Computed values

Formula	Symmetry	System	Theory	Remark	Result
Ca3Au4	R-3	crystal structure from r2SCAN	LAK + Boltzmann transport with a constant mean free path	not checked against measurements	transverse Lorentz-force magnetoresistance Δρ/ρ (mean over three axes, B × MFP = 100 T nm) 3.9 %; transverse Lorentz-force magnetoresistance Δρ/ρ (mean over three axes, B × MFP = 1000 T nm) 85 %; relative resistivity change from orbital motion in a longitudinal magnetic field, averaged over three axes at Bℓ = 100 T nm 2.2 %; relative resistivity change from orbital motion in a longitudinal magnetic field, averaged over three axes at Bℓ = 1000 T nm 36 %
Ta2Si	I4/mcm	Ta self-interstitial, in an interstitial hole (non-split), lowest formation energy among the sites found	PBEsol + dilute-defect thermodynamics	not checked against measurements	effective defect formation energy E_f,eff from the local Arrhenius slope of concentration at 300 °C, stoichiometric compound 7.77 eV; apparent defect formation energy at 300 °C, 0.2 at.% excess Si 8.60 eV; apparent defect formation energy at 300 °C, 0.2 at.% excess Ta 6.67 eV
GaEt3 adsorbed on Si(111), with one CH3 on each top Si atom	-	adsorbed as the whole molecule, 0.87 per square nanometre	RPBE-D3//r2SCAN+rVV10	not checked against measurements	adsorption energy (negative if bound) -0.55 eV
reaction Ru(tmm)(CO)3* + O* → Ru(CH2C(CH)CH2)(CO)3* + OH* on Ru(0001) precovered with 10.1 O per nm²	-	1.59 nm² cell, tmm: trimethylenemethane	r2SCAN+rVV10//rev-vdW-DF2	the same calculation in rev-vdW-DF2 missed its lab check on clean surfaces' barriers	reaction barrier referenced to the separately adsorbed reactants 1.63 eV
gas-phase reaction CH3CHCO → CH3CH + CO	-	-	a collision-limit estimate on CCSD(T)//PBE0-D3(BJ) with Lindemann falloff	not checked against measurements; the products need a change of spin	log10(k_max / s⁻¹) at 300 °C in 100 Pa N2, with k_max an upper bound on the rate constant -10.2
MgO	Fm-3m	Gd on Mg's site, charge +1, no free-carrier scattering, 1e20 defects/cm³	r2SCAN + T-matrix and Boltzmann transport	this method missed its lab check on dopants that give free carriers; the defect's scattering is probably a little low	mode-averaged phonon-defect scattering rate at 2 THz with only the interatomic force constants (IFCs) perturbed 0.13 ns⁻¹; mode-averaged phonon-defect scattering rate at 3 THz with only the interatomic force constants (IFCs) perturbed 0.82 ns⁻¹; mode-averaged phonon-defect scattering rate at 4 THz with only the interatomic force constants (IFCs) perturbed 3.4 ns⁻¹; mode-averaged phonon-defect scattering rate at 6 THz with only the interatomic force constants (IFCs) perturbed 26 ns⁻¹; mode-averaged phonon-defect scattering rate at 8 THz with only the interatomic force constants (IFCs) perturbed 110 ns⁻¹; mode-averaged phonon-defect scattering rate at 12 THz with only the interatomic force constants (IFCs) perturbed 190 ns⁻¹
Nb4N3	I4/mmm	Cu on N's site, the lowest of the inequivalent sites	DFT (r2SCAN)	-	Cu Bader charge -1.20 e; atomic magnetic moment of copper 0.0 μB; relaxation volume 10.3 Å3; shortest copper-niobium distance 2.36 Å
amorphous InGaZnO4 of low density (4.75 g/cm³)	-	O atom (bonded to 2 In and 2 Ga; 3.17 Å from the defect) at an O vacancy holding one H (charge +1; as H on metal; the missing O was bonded to 1 In, 1 Ga and 1 Zn; nearest metals Zn at 1.8 Å, Ga at 2.2 Å, In at 2.2 Å, Ga at 3.2 Å and Zn at 3.7 Å)	DFT (r2SCAN)	such values missed their lab check; a learned potential made the glass	¹⁷O C_Q 3.62 MHz; quadrupolar asymmetry 0.16